a free-standing (111) film of 2 cation layers cut from polar orthorhombic (Pca21) Hf0.5Zr0.5O2, polar axis c, Hf and Zr in alternate planes, with 4 × (O replaced by 2 F) on each face per 45 Å² cell / r²SCAN+rVV10 (remark: not checked against measurements; it may have no barrier to the lower form; only metastable) / ratio of mid-film to bulk polar displacement along the bulk polar direction: 91 % / size of the in-plane polar shift between the cation and anion sublattices in the middle of the film: 0.244 Å / out-of-plane cation displacement relative to the anions at the slab centre (towards the positive face): 0.115 Å
freestanding ZrO$_{2}$ membrane with (001) faces and 6 cation layers, derived from the polar oIII polymorph (Pca2_1), polar axis c, 1×2 cell, with 1 × (O²⁻ added on the positive face and O²⁻ taken off on the negative face) per 53 Å² cell / r²SCAN+rVV10 (remark: not checked against measurements) / ratio of mid-film to bulk polar displacement along the bulk polar direction: 112 % / size of the in-plane polar shift between the cation and anion sublattices in the middle of the film: 0.014 Å / out-of-plane cation displacement relative to the anions at the slab centre (towards the positive face): 0.323 Å
a free-standing (101) film of 8 cation layers cut from polar orthorhombic (Pca21) HfO2, polar axis c, with 1 HCl taken up on each face per 36 Å² cell / r²SCAN+rVV10 (remark: not checked against measurements; it may have no barrier to the lower form; only metastable) / ratio of mid-film to bulk polar displacement along the bulk polar direction: 52 % / size of the in-plane polar shift between the cation and anion sublattices in the middle of the film: 0.153 Å / out-of-plane cation displacement relative to the anions at the slab centre (towards the positive face): 0.063 Å